First-principles data

Q: What does r2SCAN+rVV10 give for Ba(H2PO2)2 (Ccce) (remark: elastically unstable)?
A: The elastic tensor component C44 is -4.1 GPa, the elastic tensor component C55 is 20.7 GPa and the elastic tensor component C66 is 17.1 GPa.

Task: estimate the r²SCAN result for BiZnO3 (R3).
Answer: elastic tensor component C15 -20.2 GPa

Task: estimate the r²SCAN result for Cs2SnF4 (Cmcm).
Answer: elastic tensor component C11 18.7 GPa, elastic tensor component C12 10.8 GPa, elastic tensor component C13 3.4 GPa, elastic tensor component C22 26.5 GPa, elastic tensor component C23 4.8 GPa and elastic tensor component C33 23.8 GPa

Task: estimate the r²SCAN result for Sc6Ag5Bi (Immm).
Answer: elastic tensor component C11 134 GPa, elastic tensor component C12 74.6 GPa, elastic tensor component C13 48.7 GPa, elastic tensor component C22 111 GPa, elastic tensor component C23 64.3 GPa and elastic tensor component C33 126 GPa

Task: estimate the r2SCAN+U result for mangangordonite (MnAl2(PO4)2(OH)2·8H2O).
Answer: elastic tensor component C11 140 GPa, elastic tensor component C12 41.5 GPa, elastic tensor component C13 34.9 GPa, elastic tensor component C22 128 GPa, elastic tensor component C23 21.4 GPa and elastic tensor component C33 93.2 GPa

Task: estimate the r²SCAN result for CaCu2Zn (P63/mmc).
Answer: elastic tensor component C11 136 GPa, elastic tensor component C12 66.7 GPa, elastic tensor component C13 21.3 GPa, elastic tensor component C33 77.4 GPa and elastic tensor component C44 15.8 GPa

Task: estimate the r²SCAN result for LiCa3Si2N5 (C2/c).
Answer: elastic tensor component C11 215 GPa, elastic tensor component C12 92.7 GPa, elastic tensor component C13 26.9 GPa, elastic tensor component C22 271 GPa, elastic tensor component C23 67.7 GPa and elastic tensor component C33 210 GPa

Q: What does r2SCAN+rVV10 give for Ag2CdSnSe2S2 (C2)?
A: The elastic tensor component C44 is 19.4 GPa, the elastic tensor component C55 is 11.7 GPa, the elastic tensor component C66 is 18.1 GPa, the elastic tensor component C15 is -2.6 GPa, the elastic tensor component C25 is 0.3 GPa and the elastic tensor component C35 is 5.5 GPa.